DFT results

spinel Ni2GeO4, temperature: 600; r²SCAN+U (remark: without scattering by spins); largest eigenvalue of κ_lat (r2SCAN+U, phonon BTE, T = 600 K) 16.27 W/m-K; average κ_L at 600 K without isotope scattering (r2SCAN+U, phonon BTE) 16.51 W/m-K; κ_ph,a (600 K, r2SCAN+U BTE) 16.27 W/m-K; κ_lat,b (600 K, BTE, r²SCAN+U) 16.27 W/m-K; lattice thermal conductivity along the c axis at 600 K (BTE, r2SCAN+U) 16.27 W/m-K